Sr2UO2N2 (I4/mmm) by r²SCAN -> mean Bader charge (Sr) 1.58 e, mean Bader charge (U) 2.62 e, mean Bader charge (O) -1.37 e, mean Bader charge (N) -1.52 e
Ca4In3Ga (P4/mmm) by r²SCAN -> mean Bader charge (Ca) 1.31 e, mean Bader charge (In) -1.28 e, mean Bader charge (Ga) -1.38 e
CrMnPt2 (Pmmm) by r²SCAN -> mean Bader charge (Cr) 0.99 e, mean Bader charge (Mn) 0.90 e, mean Bader charge (Pt) -0.94 e
lithium hafnium bromide (Li2HfBr6) (P-31c) by r²SCAN+rVV10 -> mean Bader charge (Li) 0.91 e, mean Bader charge (Hf) 2.33 e, mean Bader charge (Br) -0.69 e
Cs2K2OBr2 (I4/mmm) by r²SCAN+rVV10 -> mean Bader charge (Cs) 0.78 e, mean Bader charge (K) 0.80 e, mean Bader charge (O) -1.49 e, mean Bader charge (Br) -0.84 e
Mg6IrAu5 intermetallic (Cmmm) by r²SCAN -> mean Bader charge (Mg) 1.62 e, mean Bader charge (Ir) -2.06 e, mean Bader charge (Au) -1.53 e
Y3Cu4Ga2 (C2/m) by r²SCAN -> mean Bader charge (Y) 1.68 e, mean Bader charge (Cu) -0.87 e, mean Bader charge (Ga) -0.78 e
tin iridium selenide (SnIrSe4) (C2/m) by r²SCAN+rVV10 -> mean Bader charge (Sn) 1.25 e, mean Bader charge (Ir) 0.29 e, mean Bader charge (Se) -0.38 e
CoMn3O8 (R-3m) by r²SCAN+U+rVV10 -> mean Bader charge (Co) 1.68 e, mean Bader charge (Mn) 2.00 e, mean Bader charge (O) -0.96 e
Cr2UO6 (P-31m) by r²SCAN+U -> mean Bader charge (Cr) 1.90 e, mean Bader charge (U) 3.10 e, mean Bader charge (O) -1.15 e
platinum uranium selenide (PtUSe4) (P2/m) by r²SCAN+rVV10 -> mean Bader charge (Pt) 0.05 e, mean Bader charge (U) 1.92 e, mean Bader charge (Se) -0.49 e
K6InTe4Cl (P63mc) by r²SCAN+rVV10 -> mean Bader charge (K) 0.80 e, mean Bader charge (In) 0.77 e, mean Bader charge (Te) -1.18 e, mean Bader charge (Cl) -0.87 e